According to r²SCAN on r²SCAN+rVV10 geometries, a substitutional Sn atom occupying the Nb site at the (11-20) wall between 180° domains in R3c LiNbO3 (Y domain wall, defect in charge state -1 at fractional (0.5, 0.5, 0.5) of the non-polar rhombohedral parent cell, 82 Å² of wall area per defect) (remark: not checked against measurements) has a domain-wall propagation barrier in the absence of the defect, at equal wall area of 0.214 eV.

According to r²SCAN on r²SCAN+rVV10 geometries, 180° domain wall on (010) in ferroelectric orthorhombic Pca2_1 Hf0.5Zr0.5O2 with Ba substituted for Hf at the wall (opposite sign of tetragonal distortion in the two domains, no polar-layer offset, local Pbca structure, cations layered along [001], defect of charge -2 at fractional coordinates (0, 0, 0) of the paraelectric parent, wall area 53 Å² per defect, oxygen crosses the cation plane as the wall moves) (remark: not checked against measurements) has a domain-wall propagation barrier in the absence of the defect, at equal wall area of 0.774 eV.

According to HSE06 on r²SCAN+rVV10 geometries, a proton bound to O at the 180° domain wall on (11-20) in R3c LiTaO3 (the Y wall, charge +1, defect at (0.625, 0.875, 0.25) of the non-polar parent's rhombohedral cell, one defect per 81 Å² of wall) (remark: not checked against measurements) has a domain-wall propagation barrier in the absence of the defect, at equal wall area of 0.099 eV.

According to PBEsol on r²SCAN+rVV10 geometries, O_N substitutional defect at the 180° DW on (10-10) in wz-AlN (zigzag-type IDB*, defect charge state +1, defect coverage of one per 185 Å² of wall, planar wall displacement) (remark: not checked against measurements) has a domain-wall propagation barrier in the absence of the defect, at equal wall area of 5.594 eV.